Calculated properties

formula; symmetry; functional; result
AuTi3C; No. 63; r²SCAN; "electrons per atom (filled shells, Ti 3d) 2.8; band centre from the Fermi level (filled shells, Ti 3d) -1.99 eV; electrons per atom (filled shells, Au 5d) 9.5; band centre from the Fermi level (filled shells, Au 5d) -5.45 eV; electrons per atom (filled shells, C 2p) 3.4; band centre from the Fermi level (filled shells, C 2p) -3.47 eV"
Cs2HgTl2Te2; C2/m; r2SCAN+rVV10 shifted to the HSE06 gap; "computed onset above band gap 0.51 eV; onset of direct absorption at 10 per μm 1.96 eV"